DFT results

formula	symmetry	system	theory	remark	result
InGaZnO4	P2/m	Rh on Ga's site, Ga and Zn ordered in rows, charge 0, spin 1, about Cs symmetry, nucleus: In with 6 O at 2.16 to 2.24 Å, 3.67 Å from the atom with the most spin	HSE06	-	¹¹⁵In nuclear quadrupole coupling constant 196 MHz; asymmetry parameter of the electric-field-gradient (EFG) tensor 0.48; net unpaired spin inside the atomic Voronoi polyhedron 0.000 electrons
bixbyite In2O3	Ia-3	Hf on In's site next to Zn on In's site, charge +1, spin 1/2, on the In site with 6 O at a mean 2.19 Å and the In site with 6 O at a mean 2.19 Å, about C1 symmetry, nucleus: In with 6 O at 2.12 to 2.26 Å, 2.26 Å from the atom with the most spin	r2SCAN on HSE06 geometries	a lower, rearranged state exists	¹¹⁵In nuclear quadrupole coupling constant 151 MHz; net unpaired spin inside the atomic Voronoi polyhedron -0.003 electrons